First-principles data

HSE06 run on polar orthorhombic HfO₂ (Pca2₁, No. 29), H-Ti pair (Hᵢ–Ti(Hf)), in its lowest form at each charge (remark: the supercell may bias an open shell's anisotropy; not checked against measurements) finished: dE_f/dε for biaxial strain in the (001) plane, tension positive, q = 0 = 25 meV/%, slope of defect formation energy vs. axial tensile strain, uniaxial stress in the [100] direction, q = 0 = 7 meV/%
HSE06 run on alpha-Al₂O₃ (R-3c, No. 167), Rh interstitial (Rhᵢ), in its lowest form at each charge (remark: the supercell may bias an open shell's anisotropy; not checked against measurements) finished: slope of defect formation energy vs. (001) biaxial tensile strain, charge state +2, Fermi level at VBM = -143 meV/%, strain derivative of the defect formation energy for uniaxial stress along [100] (tensile strain positive), charge state +2, EF at the VBM, minimum over defect orientations = -77 meV/%, max. dE_f/dε over orientations (uniaxial stress ∥ [100], tensile ε > 0, q = +2, EF = E_VBM) = -36 meV/%
r2SCAN run on ZrHfO₄ (Pc, No. 7), vacancy-La pair (VO–LaHf), an ordered alloy, in its lowest form at each charge (remark: the supercell may bias an open shell's anisotropy; not checked against measurements) finished: dE_f/dε for biaxial strain in the (001) plane, tension positive, q = 0 = -154 meV/%, slope of defect formation energy vs. axial tensile strain, uniaxial stress in the [100] direction, q = 0 = -55 meV/%